Relaxed structures from a DFT study of SiH2I adsorbed on Si-terminated NbSi2(10-12) precovered with 7.8 CH3O per nm²

They can include metastable forms and reference structures, such as a clean host or a free molecule. Learned potentials proposed many of the starting structures, and made any amorphous part.

A slab (C12H38INb27O12Si61), relaxed in rev-vdW-DF2 with the first 45 atoms held:
151
Lattice="14.3393 0 0 -4.658 10.7008 0 0 0 25" pbc="T T F"
Si 10.837 1.617 6
Si 6.56 2.243 6.037
Si -0.275 5.184 6
Si 9.787 5.81 6.037
Si 2.952 8.751 6
Si -1.325 9.377 6.037
Si 13.782 0.504 6.487
Si 2.67 4.071 6.487
Si 5.897 7.638 6.487
Nb 8.364 0.541 6.881
Si 4.105 1.081 6.863
Nb 11.592 4.108 6.881
Si 7.332 4.648 6.863
Nb 0.479 7.674 6.881
Si 10.559 8.215 6.863
Nb 0.284 2.986 7.313
Nb 3.511 6.553 7.313
Nb 6.738 10.12 7.313
Nb 1.702 0.082 7.744
Nb 4.929 3.648 7.744
Nb 8.156 7.215 7.744
Si 9.119 3.031 7.763
Si -1.993 6.598 7.763
Si 1.234 10.165 7.763
Si 12.238 1.901 8.138
Si 1.126 5.468 8.138
Si 4.353 9.035 8.138
Si 6.803 2.023 8.588
Si 2.526 2.649 8.626
Si 10.03 5.59 8.588
Si 5.753 6.216 8.626
Si -1.082 9.157 8.588
Si 8.981 9.783 8.626
Si 9.748 0.911 9.076
Si -1.364 4.478 9.076
Si 1.863 8.045 9.076
Nb 4.331 0.947 9.47
Si 0.071 1.487 9.451
Nb 7.558 4.514 9.47
Si 3.298 5.054 9.451
Nb 10.785 8.081 9.47
Si 6.525 8.621 9.451
Nb 10.589 3.393 9.901
Nb -0.523 6.96 9.901
Nb 2.704 10.526 9.901
Nb 12.005 0.487 10.316
Si 5.058 3.459 10.329
Nb 0.901 4.092 10.316
Si 8.305 7.001 10.324
Nb 4.113 7.602 10.289
Si -2.788 10.573 10.319
Si 8.2 2.28 10.735
Si 11.453 5.865 10.699
Si 0.316 9.411 10.719
Si 2.729 2.411 11.159
Si 12.842 3.07 11.241
Si 1.725 6.655 11.213
Si 9.221 9.566 11.205
Si 4.944 10.232 11.233
Si 5.945 5.981 11.258
Si 5.73 1.352 11.592
Si 8.984 4.946 11.698
Si -2.17 8.517 11.763
Nb 0.28 1.345 11.996
Nb 6.757 8.522 11.977
Si 10.453 1.901 12.096
Nb 3.501 4.955 12.052
Si -0.685 5.422 12.104
Si 2.477 9.043 12.117
Nb 3.39 0.236 12.419
Nb 9.815 7.366 12.396
Nb 6.581 3.726 12.473
Si 4.426 7.872 12.817
Si 12.145 0.432 12.939
Si 1.118 3.702 12.886
Nb 11.232 4.403 12.881
Nb 7.976 0.882 12.974
Nb 0.127 8.001 12.962
Si 4.088 2.697 13.194
Si 7.475 6.327 13.267
Si 8.932 3.218 13.43
Si -3.617 10.042 13.386
Si -2.255 6.716 13.464
Si 0.945 10.49 13.641
O 4.002 6.46 13.742
Si 1.352 5.812 13.79
Si -0.786 2.013 14.137
O 9.829 8.815 14.223
Si 6.07 9.513 14.172
Si 6.13 2.061 14.444
H 6.669 3.782 14.37
O -2.271 10.3 14.472
O 12.514 3.356 14.555
O 4.75 10.564 14.621
H 7.747 1.661 14.705
O 9.749 4.04 14.703
O -1.345 7.553 14.651
O 7.58 6.467 14.941
O 0.892 9.237 14.857
C 4.498 6.252 15.078
H 10.263 1.653 15.204
H -0.537 4.848 15.248
H 4.783 5.196 15.175
H 5.382 6.882 15.22
H 2.933 8.941 15.212
H 2.284 1.501 15.343
O 1.617 5.687 15.468
C 2.547 0.464 15.603
C -1.38 4.245 15.606
C 9.823 8.465 15.616
C 9.759 0.799 15.671
O -0.295 1.506 15.65
H 1.514 3.599 15.676
H 10.117 7.409 15.714
O 6.602 9.062 15.69
H 3.711 6.508 15.798
C 1.977 8.969 15.762
H 3.605 0.424 15.902
H 7.449 4.614 15.884
H 12.13 4.911 15.86
H 8.801 8.586 15.997
C 9.894 3.856 16.113
C 7.432 5.69 16.098
C -1.21 7.554 16.073
H 8.84 1.111 16.183
C 1.913 4.491 16.189
H 1.797 7.995 16.235
H -3.808 9.096 16.169
H 10.756 3.214 16.335
H 3 4.359 16.311
H 1.909 0.132 16.437
H 10.445 0.351 16.393
H -0.328 6.962 16.362
H -1.082 8.592 16.406
H 12.771 0.094 16.496
H 8.987 3.406 16.54
H -1.069 3.676 16.494
H -2.113 7.127 16.534
H 2.017 9.77 16.519
H 10.056 4.843 16.57
H 6.474 5.898 16.604
C 13.233 1.066 16.731
H 8.241 5.943 16.804
H 4.812 8.983 16.799
C 5.899 8.825 16.902
H 12.43 1.786 16.972
I 5.899 2.267 17.037
H 1.45 4.562 17.187
H 6.076 7.791 17.229
H 13.877 0.957 17.618
H 6.278 9.5 17.69

A slab (C12H38INb27O12Si61), relaxed in rev-vdW-DF2 with the first 45 atoms held:
151
Lattice="14.3393 0 0 -4.658 10.7008 0 0 0 25" pbc="T T F"
Si 10.837 1.617 6
Si 6.56 2.243 6.037
Si -0.275 5.184 6
Si 9.787 5.81 6.037
Si 2.952 8.751 6
Si -1.325 9.377 6.037
Si 13.782 0.504 6.487
Si 2.67 4.071 6.487
Si 5.897 7.638 6.487
Nb 8.364 0.541 6.881
Si 4.105 1.081 6.863
Nb 11.592 4.108 6.881
Si 7.332 4.648 6.863
Nb 0.479 7.674 6.881
Si 10.559 8.215 6.863
Nb 0.284 2.986 7.313
Nb 3.511 6.553 7.313
Nb 6.738 10.12 7.313
Nb 1.702 0.082 7.744
Nb 4.929 3.648 7.744
Nb 8.156 7.215 7.744
Si 9.119 3.031 7.763
Si -1.993 6.598 7.763
Si 1.234 10.165 7.763
Si 12.238 1.901 8.138
Si 1.126 5.468 8.138
Si 4.353 9.035 8.138
Si 6.803 2.023 8.588
Si 2.526 2.649 8.626
Si 10.03 5.59 8.588
Si 5.753 6.216 8.626
Si -1.082 9.157 8.588
Si 8.981 9.783 8.626
Si 9.748 0.911 9.076
Si -1.364 4.478 9.076
Si 1.863 8.045 9.076
Nb 4.331 0.947 9.47
Si 0.071 1.487 9.451
Nb 7.558 4.514 9.47
Si 3.298 5.054 9.451
Nb 10.785 8.081 9.47
Si 6.525 8.621 9.451
Nb 10.589 3.393 9.901
Nb -0.523 6.96 9.901
Nb 2.704 10.526 9.901
Nb 12.011 0.499 10.303
Si 5.103 3.436 10.35
Nb 0.899 4.065 10.314
Si 8.316 6.988 10.321
Nb 4.137 7.626 10.322
Si -2.79 10.586 10.325
Si 8.202 2.291 10.727
Si 11.45 5.843 10.7
Si 0.335 9.418 10.722
Si 2.788 2.45 11.095
Si 1.701 6.638 11.244
Si 9.149 9.555 11.218
Si 12.832 3.058 11.266
Si 5.969 5.982 11.253
Si 4.907 10.18 11.259
Si 5.701 1.346 11.728
Si 8.914 4.88 11.739
Si -2.13 8.443 11.713
Nb 3.531 4.973 11.937
Nb 6.733 8.523 11.985
Nb 0.334 1.392 12.068
Si 10.398 1.874 12.087
Si -0.69 5.413 12.101
Si 2.494 9.033 12.125
Nb 9.83 7.333 12.389
Nb 3.307 0.245 12.459
Nb 6.523 3.78 12.601
Si 12.061 0.279 12.9
Nb 7.955 0.81 12.897
Si 1.119 3.988 12.95
Nb 11.189 4.373 12.879
Nb 0.093 7.953 12.888
Si 4.165 7.504 12.971
Si 7.514 6.424 13.141
Si -3.675 9.834 13.094
Si 3.981 2.835 13.294
Si 8.864 3.129 13.491
Si -2.229 6.686 13.459
Si 0.916 10.32 13.539
Si 1.946 1.797 14.104
Si 2.433 5.606 14.125
Si 5.539 9.12 14.134
Si 13.302 1.825 14.181
H 2.813 0.208 14.301
O 6.988 5.312 14.335
O 10.155 8.732 14.299
O 5.286 2.999 14.406
O 12.504 3.336 14.521
O 1.326 6.889 14.537
O 4.596 10.545 14.532
O 6.522 0.43 14.724
O 9.822 3.923 14.681
O -1.376 7.538 14.653
H 10.548 1.381 15.119
H -0.614 4.909 15.145
H 5.288 5.793 15.446
H 2.589 8.282 15.411
H 8.441 9.312 15.35
C 9.759 0.746 15.548
C 9.448 8.919 15.544
H 1.789 1.826 15.594
C -1.316 4.179 15.579
O 2.995 5.158 15.626
C 6.372 5.676 15.584
O 13.652 1.264 15.696
C 1.668 7.733 15.655
O 6.035 8.698 15.679
C 5.185 2.805 15.826
H 0.843 8.435 15.812
H 8.927 1.375 15.886
H 9.384 5.519 15.937
H 6.82 6.613 15.931
C 9.481 4.422 15.973
H 12.183 4.706 16.048
H 9.362 7.928 16.015
C 6.644 0.133 16.128
H 4.644 1.873 16.05
C -1.648 7.728 16.054
H 6.199 2.764 16.243
H 10.025 9.599 16.189
H -0.787 3.574 16.327
H 4.636 3.644 16.269
H 8.529 3.982 16.305
H 6.561 4.88 16.312
H -2.661 7.366 16.281
H -1.584 8.798 16.305
H 2.704 10.021 16.288
H 10.17 0.182 16.392
H 1 10.576 16.546
H 7.011 1.027 16.644
H 1.82 7.142 16.568
H 4.543 7.529 16.573
H 10.269 4.142 16.688
H 1.177 5.025 16.686
H -0.92 7.155 16.65
H 2.266 3.607 16.82
C 2.229 4.706 16.752
C 5.194 8.392 16.79
C 12.916 1.155 16.905
H 12.442 0.16 16.966
H 12.127 1.923 16.985
H 4.555 9.244 17.075
H 5.84 8.146 17.646
H 13.625 1.262 17.739
H 2.674 5.129 17.667
I 2.727 0.464 17.859

A slab (C12H38INb27O12Si61), relaxed in rev-vdW-DF2 with the first 45 atoms held:
151
Lattice="14.3393 0 0 -4.658 10.7008 0 0 0 25" pbc="T T F"
Si 10.837 1.617 6
Si 6.56 2.243 6.037
Si -0.275 5.184 6
Si 9.787 5.81 6.037
Si 2.952 8.751 6
Si -1.325 9.377 6.037
Si 13.782 0.504 6.487
Si 2.67 4.071 6.487
Si 5.897 7.638 6.487
Nb 8.364 0.541 6.881
Si 4.105 1.081 6.863
Nb 11.592 4.108 6.881
Si 7.332 4.648 6.863
Nb 0.479 7.674 6.881
Si 10.559 8.215 6.863
Nb 0.284 2.986 7.313
Nb 3.511 6.553 7.313
Nb 6.738 10.12 7.313
Nb 1.702 0.082 7.744
Nb 4.929 3.648 7.744
Nb 8.156 7.215 7.744
Si 9.119 3.031 7.763
Si -1.993 6.598 7.763
Si 1.234 10.165 7.763
Si 12.238 1.901 8.138
Si 1.126 5.468 8.138
Si 4.353 9.035 8.138
Si 6.803 2.023 8.588
Si 2.526 2.649 8.626
Si 10.03 5.59 8.588
Si 5.753 6.216 8.626
Si -1.082 9.157 8.588
Si 8.981 9.783 8.626
Si 9.748 0.911 9.076
Si -1.364 4.478 9.076
Si 1.863 8.045 9.076
Nb 4.331 0.947 9.47
Si 0.071 1.487 9.451
Nb 7.558 4.514 9.47
Si 3.298 5.054 9.451
Nb 10.785 8.081 9.47
Si 6.525 8.621 9.451
Nb 10.589 3.393 9.901
Nb -0.523 6.96 9.901
Nb 2.704 10.526 9.901
Nb 12.009 0.49 10.294
Si 5.091 3.413 10.294
Nb 0.899 4.059 10.291
Si 8.313 7.021 10.328
Nb 4.135 7.64 10.316
Si -2.783 10.57 10.33
Si 8.222 2.276 10.699
Si 11.453 5.859 10.694
Si 0.342 9.421 10.723
Si 2.678 2.408 11.227
Si 12.819 3.046 11.244
Si 1.723 6.603 11.24
Si 9.196 9.575 11.245
Si 5.943 6.041 11.315
Si 4.913 10.198 11.254
Si 5.713 1.313 11.686
Si 8.958 4.952 11.711
Si -2.196 8.5 11.761
Nb 0.275 1.349 11.985
Nb 3.563 4.94 11.98
Nb 6.748 8.564 11.978
Si 10.439 1.898 12.113
Si -0.694 5.425 12.083
Si 2.497 9.023 12.17
Nb 6.597 3.744 12.339
Nb 3.41 0.182 12.423
Nb 9.798 7.361 12.431
Si 12.07 0.348 12.927
Nb 7.929 0.918 12.931
Si 0.947 3.821 12.907
Nb 11.208 4.403 12.861
Si 4.201 7.494 12.95
Nb 0.095 7.94 12.856
Si 4.234 2.725 13.12
Si 7.409 6.401 13.269
Si 8.908 3.218 13.445
Si -3.582 10.065 13.382
Si -2.225 6.713 13.452
Si 1.015 10.289 13.751
Si 13.45 1.931 14.131
Si 2.328 5.297 14.13
Si 5.51 9.24 14.116
H 6.479 3.878 14.268
O 10.008 8.755 14.251
O 12.536 3.366 14.528
O -2.245 10.424 14.469
Si 6.533 2.294 14.614
O 9.837 4.031 14.638
O 1.383 6.683 14.554
O 4.546 10.639 14.552
H 4.905 2.19 14.729
O -1.319 7.538 14.651
O 7.141 6.169 14.908
H 10.363 1.606 15.066
H -0.616 4.979 15.141
H 2.038 1.638 15.213
H 5.146 6.677 15.242
H 8.289 9.414 15.241
H 5.494 4.949 15.349
H 2.469 8.258 15.372
C 9.209 8.849 15.445
O 0.701 10.073 15.408
C 2.439 0.667 15.547
C 9.742 0.842 15.557
C -1.309 4.239 15.572
O 2.877 4.701 15.59
C 5.901 5.947 15.564
O -0.491 1.386 15.665
C 1.837 7.421 15.705
H 8.926 7.832 15.748
O 5.97 8.81 15.669
H 3.484 0.782 15.864
C 9.649 4.683 15.905
H 10.241 5.61 15.892
H 12.175 4.746 16.031
C -1.61 7.843 16.017
H 8.899 1.317 16.077
H 8.595 4.932 16.051
H 0.957 7.801 16.227
H -2.698 7.877 16.172
H 9.791 9.348 16.235
H 10.363 0.294 16.27
H -0.776 3.661 16.338
H -1.171 8.821 16.25
H 7.083 0.073 16.361
H 1.827 0.297 16.385
H 1.506 3.352 16.401
H 2.429 6.778 16.37
H 6.072 6.031 16.646
C 1.439 10.338 16.584
H 9.998 4.015 16.708
C 2.118 4.222 16.693
H -1.174 7.066 16.669
H 4.244 9.392 16.732
C 12.996 1.27 16.798
H 12.144 1.968 16.758
C 5.156 8.784 16.837
H 12.599 0.244 16.868
H 1.447 4.998 17.104
H 4.855 7.75 17.066
H 5.542 0.344 17.218
I 6.731 2.971 17.198
H 1.591 9.409 17.16
H 2.826 3.913 17.477
H 13.587 1.483 17.704
H 5.743 9.17 17.686

A slab (C12H38INb27O12Si61), relaxed in rev-vdW-DF2 with the first 45 atoms held:
151
Lattice="14.3393 0 0 -4.658 10.7008 0 0 0 25" pbc="T T F"
Si 10.837 1.617 6
Si 6.56 2.243 6.037
Si -0.275 5.184 6
Si 9.787 5.81 6.037
Si 2.952 8.751 6
Si -1.325 9.377 6.037
Si 13.782 0.504 6.487
Si 2.67 4.071 6.487
Si 5.897 7.638 6.487
Nb 8.364 0.541 6.881
Si 4.105 1.081 6.863
Nb 11.592 4.108 6.881
Si 7.332 4.648 6.863
Nb 0.479 7.674 6.881
Si 10.559 8.215 6.863
Nb 0.284 2.986 7.313
Nb 3.511 6.553 7.313
Nb 6.738 10.12 7.313
Nb 1.702 0.082 7.744
Nb 4.929 3.648 7.744
Nb 8.156 7.215 7.744
Si 9.119 3.031 7.763
Si -1.993 6.598 7.763
Si 1.234 10.165 7.763
Si 12.238 1.901 8.138
Si 1.126 5.468 8.138
Si 4.353 9.035 8.138
Si 6.803 2.023 8.588
Si 2.526 2.649 8.626
Si 10.03 5.59 8.588
Si 5.753 6.216 8.626
Si -1.082 9.157 8.588
Si 8.981 9.783 8.626
Si 9.748 0.911 9.076
Si -1.364 4.478 9.076
Si 1.863 8.045 9.076
Nb 4.331 0.947 9.47
Si 0.071 1.487 9.451
Nb 7.558 4.514 9.47
Si 3.298 5.054 9.451
Nb 10.785 8.081 9.47
Si 6.525 8.621 9.451
Nb 10.589 3.393 9.901
Nb -0.523 6.96 9.901
Nb 2.704 10.526 9.901
Nb 12.012 0.49 10.291
Si 5.096 3.441 10.326
Nb 0.901 4.072 10.307
Si 8.33 7.006 10.338
Nb 4.123 7.62 10.288
Si -2.773 10.541 10.352
Si 8.22 2.291 10.693
Si 11.441 5.855 10.732
Si 0.333 9.413 10.741
Si 2.732 2.443 11.214
Si 12.819 3.031 11.24
Si 5.97 6.003 11.24
Si 9.141 9.546 11.213
Si 4.931 10.168 11.236
Si 1.678 6.632 11.264
Si 5.697 1.361 11.734
Si -2.157 8.451 11.707
Si 8.92 4.941 11.757
Nb 0.321 1.382 11.96
Nb 3.508 4.986 11.97
Nb 6.731 8.48 11.985
Si 10.41 1.845 12.071
Si -0.742 5.449 12.143
Si 2.544 9.027 12.13
Nb 6.577 3.784 12.435
Nb 9.864 7.343 12.463
Nb 3.312 0.234 12.572
Nb 7.968 0.819 12.846
Si 12.035 0.231 12.904
Si 0.912 3.891 12.927
Nb 11.196 4.35 12.853
Si 4.179 7.456 12.919
Nb 0.075 7.993 12.952
Si -3.736 9.861 13.129
Si 4.2 2.884 13.151
Si 8.888 3.131 13.438
Si 7.502 6.464 13.366
Si 1.001 10.344 13.495
Si -2.229 6.658 13.733
Si 13.415 1.675 14.127
Si 2.287 5.496 14.115
Si 5.545 9.04 14.123
O 3.492 1.815 14.303
O 6.736 5.178 14.26
O 8.849 6.786 14.454
O 4.634 10.478 14.505
O 12.508 3.077 14.585
O 9.803 3.929 14.65
O 1.372 6.916 14.555
O 6.644 0.45 14.676
Si -1.45 9.531 14.747
H -0.551 8.219 14.773
H 1.814 2.815 15.041
H 2.445 8.625 15.116
H 10.396 1.426 15.165
H 5.039 5.889 15.245
H 8.472 8.671 15.268
H -2.674 8.879 15.324
C 2.574 2.096 15.372
H -0.751 4.649 15.419
C 5.942 5.299 15.449
O -2.467 6.405 15.393
C 9.736 0.644 15.573
O -0.404 1.024 15.584
H 7.007 2.282 15.553
O 2.768 5.002 15.648
C 8.875 7.691 15.566
C 1.922 7.78 15.587
H 2.07 1.165 15.651
C 6.366 1.405 15.722
H 5.314 1.706 15.703
C -1.346 3.784 15.744
O 5.952 8.51 15.661
H 5.636 4.29 15.761
H 9.922 7.799 15.878
H 8.853 1.097 16.04
C 9.513 4.258 16.01
H 3.138 2.496 16.226
H 8.428 4.367 16.15
H 10.012 5.205 16.247
H 6.536 5.779 16.242
H 2.635 7.22 16.202
H 1.101 8.155 16.211
H 10.292 0.076 16.328
H 12.131 4.121 16.326
H -0.712 3.13 16.357
H 8.27 7.287 16.393
H 7.868 10.419 16.395
H -0.749 6.964 16.456
C -1.818 6.737 16.602
C 13.131 0.596 16.675
H 6.587 0.94 16.693
H 9.888 3.456 16.669
H 1.057 5.569 16.74
H 4.225 9.054 16.74
C 1.958 4.941 16.817
C 5.126 8.424 16.815
H 12.45 1.392 17.028
H 1.638 3.903 17.005
H 4.806 7.38 16.97
H -2.292 7.613 17.069
I -0.709 10.15 17.223
H -1.898 5.887 17.302
H 13.804 0.318 17.501
H 2.555 5.283 17.68
H 5.71 8.743 17.694

A slab (C12H38INb27O12Si61), relaxed in rev-vdW-DF2 with the first 45 atoms held:
151
Lattice="14.3393 0 0 -4.658 10.7008 0 0 0 25" pbc="T T F"
Si 10.837 1.617 6
Si 6.56 2.243 6.037
Si -0.275 5.184 6
Si 9.787 5.81 6.037
Si 2.952 8.751 6
Si -1.325 9.377 6.037
Si 13.782 0.504 6.487
Si 2.67 4.071 6.487
Si 5.897 7.638 6.487
Nb 8.364 0.541 6.881
Si 4.105 1.081 6.863
Nb 11.592 4.108 6.881
Si 7.332 4.648 6.863
Nb 0.479 7.674 6.881
Si 10.559 8.215 6.863
Nb 0.284 2.986 7.313
Nb 3.511 6.553 7.313
Nb 6.738 10.12 7.313
Nb 1.702 0.082 7.744
Nb 4.929 3.648 7.744
Nb 8.156 7.215 7.744
Si 9.119 3.031 7.763
Si -1.993 6.598 7.763
Si 1.234 10.165 7.763
Si 12.238 1.901 8.138
Si 1.126 5.468 8.138
Si 4.353 9.035 8.138
Si 6.803 2.023 8.588
Si 2.526 2.649 8.626
Si 10.03 5.59 8.588
Si 5.753 6.216 8.626
Si -1.082 9.157 8.588
Si 8.981 9.783 8.626
Si 9.748 0.911 9.076
Si -1.364 4.478 9.076
Si 1.863 8.045 9.076
Nb 4.331 0.947 9.47
Si 0.071 1.487 9.451
Nb 7.558 4.514 9.47
Si 3.298 5.054 9.451
Nb 10.785 8.081 9.47
Si 6.525 8.621 9.451
Nb 10.589 3.393 9.901
Nb -0.523 6.96 9.901
Nb 2.704 10.526 9.901
Nb 12.003 0.485 10.289
Nb 0.881 4.055 10.295
Nb 4.14 7.627 10.292
Si -2.804 10.562 10.329
Si 5.128 3.467 10.36
Si 8.287 7.007 10.368
Si 8.21 2.305 10.72
Si 11.457 5.841 10.739
Si 0.32 9.434 10.699
Si 2.758 2.435 11.203
Si 12.83 3.071 11.164
Si 9.193 9.57 11.216
Si 4.948 10.209 11.168
Si 5.991 5.998 11.309
Si 1.717 6.608 11.252
Si 9.036 4.864 11.515
Si -2.182 8.504 11.732
Si 5.664 1.409 11.762
Nb 0.331 1.381 11.97
Nb 3.51 4.914 12.014
Nb 6.727 8.556 12
Si 2.502 8.967 12.096
Si 10.324 1.913 12.158
Si -0.715 5.501 12.168
Nb 3.321 0.246 12.446
Nb 9.778 7.341 12.488
Nb 6.736 3.781 12.551
Si 12.348 0.723 12.812
Nb 7.943 0.801 12.782
Si 0.945 3.91 12.884
Si 4.288 7.322 12.854
Nb 0.078 7.973 12.865
Nb 11.237 4.409 12.982
Si 4.26 2.88 13.362
Si -3.752 9.843 13.362
Si 0.972 10.29 13.443
Si 7.143 6.543 13.521
Si -2.275 6.812 13.59
O 7.185 10.069 13.745
Si -1.083 2.803 13.834
Si 4.576 9.44 13.781
H 9.6 8.45 13.949
Si 9.008 2.796 14.032
Si 8.938 5.167 14.042
Si 2.303 5.465 14.144
O 3.431 1.652 14.257
O 5.624 3.159 14.442
O 1.439 6.923 14.545
O -1.329 7.816 14.631
O 6.609 0.294 14.67
O 6.449 6.758 15.045
O -3.592 10.123 15.033
C 7.497 10.109 15.154
H 8.501 10.529 15.267
H 1.693 1.927 15.382
O -0.485 2.423 15.366
H 1.939 8.744 15.399
O 4.825 9.104 15.412
C 2.763 1.735 15.533
H 5.091 4.874 15.521
H 8.816 5.305 15.546
H 7.446 9.093 15.546
O 9.318 2.319 15.625
H 3.185 7.487 15.591
C 2.102 7.678 15.595
H 11.425 0.053 15.66
C 5.618 3.92 15.657
O 2.582 4.845 15.672
H 6.667 4.11 15.924
I 11.773 5.013 15.88
H 10.436 8.243 15.914
C 6.234 0.72 15.982
H 2.888 0.769 16.042
H 5.194 1.064 15.99
C -0.987 7.91 16.014
H 3.216 2.544 16.118
H 8.961 0.252 16.243
H -0.547 8.91 16.164
C -3.845 9.317 16.167
H 6.894 1.54 16.283
H -0.267 7.13 16.282
H 0.593 5.008 16.353
C 6.934 6.886 16.363
H 7.991 7.206 16.391
H 5.135 3.34 16.458
C 4.528 9.918 16.535
H 12.18 1.976 16.553
C 13.273 2.104 16.615
H 1.687 7.411 16.577
H -1.877 7.785 16.634
C 1.605 4.754 16.709
H 9.546 9.603 16.653
H 1.69 10.582 16.689
C 9.16 2.859 16.927
H 8.747 3.878 16.913
H 6.86 5.931 16.912
H 6.31 7.632 16.881
H -3.04 9.481 16.899
H 13.725 1.167 16.985
H 1.578 3.719 17.082
H 3.673 9.488 17.086
H 5.396 9.921 17.218
H -0.857 2.906 17.341
H 10.138 2.895 17.432
H 8.488 2.205 17.514
H 1.885 5.419 17.543

A slab (C12H36Nb27O12Si60), relaxed in rev-vdW-DF2 with the first 45 atoms held:
147
Lattice="14.3393 0 0 -4.658 10.7008 0 0 0 25" pbc="T T F"
Si 10.837 1.617 6
Si 6.56 2.243 6.037
Si -0.275 5.184 6
Si 9.787 5.81 6.037
Si 2.952 8.751 6
Si -1.325 9.377 6.037
Si 13.782 0.504 6.487
Si 2.67 4.071 6.487
Si 5.897 7.638 6.487
Nb 8.364 0.541 6.881
Si 4.105 1.081 6.863
Nb 11.592 4.108 6.881
Si 7.332 4.648 6.863
Nb 0.479 7.674 6.881
Si 10.559 8.215 6.863
Nb 0.284 2.986 7.313
Nb 3.511 6.553 7.313
Nb 6.738 10.12 7.313
Nb 1.702 0.082 7.744
Nb 4.929 3.648 7.744
Nb 8.156 7.215 7.744
Si 9.119 3.031 7.763
Si -1.993 6.598 7.763
Si 1.234 10.165 7.763
Si 12.238 1.901 8.138
Si 1.126 5.468 8.138
Si 4.353 9.035 8.138
Si 6.803 2.023 8.588
Si 2.526 2.649 8.626
Si 10.03 5.59 8.588
Si 5.753 6.216 8.626
Si -1.082 9.157 8.588
Si 8.981 9.783 8.626
Si 9.748 0.911 9.076
Si -1.364 4.478 9.076
Si 1.863 8.045 9.076
Nb 4.331 0.947 9.47
Si 0.071 1.487 9.451
Nb 7.558 4.514 9.47
Si 3.298 5.054 9.451
Nb 10.785 8.081 9.47
Si 6.525 8.621 9.451
Nb 10.589 3.393 9.901
Nb -0.523 6.96 9.901
Nb 2.704 10.526 9.901
Nb 12.007 0.484 10.31
Si 5.046 3.438 10.327
Nb 0.902 4.08 10.31
Si 8.316 7.003 10.332
Nb 4.107 7.595 10.279
Si -2.775 10.586 10.331
Si 8.21 2.284 10.694
Si 11.444 5.864 10.703
Si 0.305 9.422 10.742
Si 12.826 3.064 11.239
Si 5.947 6.002 11.245
Si 1.72 6.649 11.207
Si 9.22 9.556 11.195
Si 4.953 10.233 11.243
Si 2.744 2.434 11.261
Si 5.718 1.352 11.636
Si 8.97 4.912 11.722
Si -2.168 8.51 11.762
Nb 0.257 1.343 12.003
Nb 3.508 4.954 12.045
Nb 6.763 8.527 11.979
Si 10.375 1.924 12.108
Si -0.695 5.416 12.109
Si 2.463 9.047 12.094
Nb 6.572 3.76 12.367
Nb 9.805 7.365 12.419
Nb 3.406 0.234 12.472
Nb 7.935 0.82 12.839
Si 4.428 7.878 12.795
Si 12.1 0.495 12.925
Si 1.107 3.694 12.868
Nb 11.209 4.389 12.877
Nb 0.116 7.994 12.966
Si 4.275 2.663 13.218
Si 7.459 6.295 13.28
Si -3.641 10.021 13.354
Si 8.789 3.176 13.495
Si -2.271 6.707 13.468
O 3.993 6.487 13.746
Si 1.001 10.598 13.722
Si 1.363 5.797 13.781
Si 6.014 9.653 14.133
Si -0.78 2.029 14.155
O 9.757 8.845 14.21
O -2.286 10.241 14.45
O 12.513 3.378 14.539
O 4.552 10.527 14.539
O 9.739 4.022 14.684
O -1.339 7.512 14.664
O 0.85 9.178 14.796
O 7.454 6.357 14.988
C 4.443 6.295 15.098
H -0.573 4.908 15.211
H 4.652 5.225 15.23
H 5.363 6.867 15.244
H 2.865 8.838 15.218
H 2.147 1.401 15.383
H 2.765 3.84 15.452
H 7.141 4.356 15.535
O 1.622 5.605 15.46
C 2.468 0.373 15.611
C -1.404 4.292 15.574
C 9.74 8.581 15.618
O 6.668 9.406 15.643
O -0.351 1.537 15.696
C 1.885 8.837 15.723
H 8.217 1.096 15.811
H 12.087 4.939 15.817
H 3.656 6.613 15.794
H 9.126 7.686 15.775
H 3.526 0.383 15.917
C 9.061 0.394 15.855
C 9.935 3.621 16.038
C 7.285 5.361 15.975
H -3.578 8.421 15.988
H 10.75 2.888 16.111
C 2.056 4.4 16.09
C -1.199 7.494 16.081
H 1.686 7.835 16.125
H 9.283 9.434 16.14
H 9.979 0.919 16.152
H 1.202 3.738 16.308
H 9.011 3.183 16.44
H -0.321 6.893 16.363
H -1.067 8.527 16.431
H -2.819 10.67 16.421
H 12.378 0.454 16.461
H -1.084 3.75 16.474
H -2.101 7.062 16.543
H 1.892 9.58 16.539
H 10.194 4.511 16.633
H 8.168 5.35 16.631
H 6.406 5.59 16.603
H 4.177 10.31 16.591
C 13.127 1.196 16.776
H 5.251 8.399 16.828
C 6.291 8.763 16.843
H 2.557 4.662 17.036
H 6.957 7.904 17.018
H 12.607 2.078 17.19
H 13.748 0.766 17.579
H 6.395 9.471 17.683
